Q: What does r2SCAN give for an In atom (neighbours O at 2.01, 2.06, 2.07 and 2.13 Å; nearest metal In at 3.18 Å; 3.41 Å from the defect) at an O vacancy (charge +1; the missing O was bonded to 1 In, 1 Ga and 1 Zn; nearest metals In at 2.3 Å, Zn at 2.3 Å, Ga at 2.6 Å, Zn at 3.2 Å and Zn at 3.4 Å) in low-density amorphous structure of InGaZnO4 at 5.53 grams per cubic centimetre (remark: not checked against measurements; a learned potential made the glass; it may ionize in a larger cell; this method's Ga and In couplings were 30 to 70% too small in two measured radicals; the isotropic part lacks core polarization)?
A: The isotropic hyperfine interaction with the indium-115 nucleus is 139 MHz, the A_min(¹¹⁵In) (hyperfine principal value of smallest magnitude) is 137 MHz, the ¹¹⁵In HFCC (intermediate-magnitude principal component) is 138 MHz and the largest-magnitude principal value of the ¹¹⁵In hyperfine tensor is 142 MHz.